Simulation summary

Q: What does r2SCAN give for S3TiY (space group Pnma)?
A: The average net Bader charge per Y atom is 2.04 e, the average net Bader charge per Ti atom is 1.72 e and the average net Bader charge per S atom is -1.25 e.

Task: estimate the r2SCAN result for ordered Ta0.5Nb0.5Au (space group Pmma).
Answer: average net Bader charge per Ta atom 0.48 e, average net Bader charge per Nb atom 0.59 e and average net Bader charge per Au atom -0.53 e

Q: What does r2SCAN give for InMo2O8Tl (space group Pnma)?
A: The average net Bader charge per Tl atom is 0.86 e, the average net Bader charge per In atom is 2.11 e, the average net Bader charge per Mo atom is 2.74 e and the average net Bader charge per O atom is -1.06 e.

Q: What does r2SCAN give for Mg2Pd3Si (space group R-3m)?
A: The average net Bader charge per Mg atom is 1.59 e, the average net Bader charge per Pd atom is -1.16 e and the average net Bader charge per Si atom is 0.29 e.

Q: What does r2SCAN+rVV10 give for C26H31N3O6 (space group P1)?
A: The average net Bader charge per C atom is 0.32 e, the average net Bader charge per H atom is 0.06 e, the average net Bader charge per O atom is -1.21 e and the average net Bader charge per N atom is -0.96 e.

Q: What does r2SCAN give for Sr3Ni6As2P4 (space group Immm)?
A: The average net Bader charge per Sr atom is 1.42 e, the average net Bader charge per Ni atom is 0.06 e, the average net Bader charge per As atom is -0.72 e and the average net Bader charge per P atom is -0.79 e.

Q: What does r2SCAN+rVV10 give for ordered In0.75Ga0.25Te (space group I-42m)?
A: The average net Bader charge per In atom is 0.63 e, the average net Bader charge per Ga atom is 0.68 e and the average net Bader charge per Te atom is -0.64 e.

Q: What does r2SCAN give for V6RuGe (space group Pm-3)?
A: The average net Bader charge per V atom is 0.57 e, the average net Bader charge per Ru atom is -2.00 e and the average net Bader charge per Ge atom is -1.39 e.

Q: What does r2SCAN give for AsCY3 (space group Cmcm)?
A: The average net Bader charge per Y atom is 1.53 e, the average net Bader charge per C atom is -2.39 e and the average net Bader charge per As atom is -2.08 e.

Q: What does r2SCAN give for perovskite LaO3Pd?
A: The average net Bader charge per La atom is 2.17 e, the average net Bader charge per Pd atom is 1.19 e and the average net Bader charge per O atom is -1.12 e.

Task: estimate the r2SCAN+rVV10 result for Fr2KYI6 (space group Fm-3m).
Answer: average net Bader charge per Fr atom 0.88 e, average net Bader charge per K atom 0.80 e, average net Bader charge per Y atom 1.98 e and average net Bader charge per I atom -0.76 e

Q: What does r2SCAN give for W5Mo3 (space group P4/mmm)?
A: The average net Bader charge per W atom is -0.05 e and the average net Bader charge per Mo atom is 0.08 e.

Task: estimate the r2SCAN result for SrPt2SnGe (space group P4/nmm).
Answer: average net Bader charge per Sr atom 1.44 e, average net Bader charge per Pt atom -1.14 e, average net Bader charge per Sn atom 0.48 e and average net Bader charge per Ge atom 0.36 e

Task: estimate the r2SCAN+U result for MnO8P2Rb (space group P-1).
Answer: average net Bader charge per Rb atom 0.91 e, average net Bader charge per Mn atom 2.14 e, average net Bader charge per P atom 3.87 e and average net Bader charge per O atom -1.35 e

Q: What does r2SCAN give for AgInSc (space group P-62m)?
A: The average net Bader charge per Sc atom is 1.53 e, the average net Bader charge per Ag atom is -1.16 e and the average net Bader charge per In atom is -0.37 e.

Task: estimate the r2SCAN result for Au5GaPd6 (space group Immm).
Answer: average net Bader charge per Pd atom -0.02 e, average net Bader charge per Au atom -0.13 e and average net Bader charge per Ga atom 0.74 e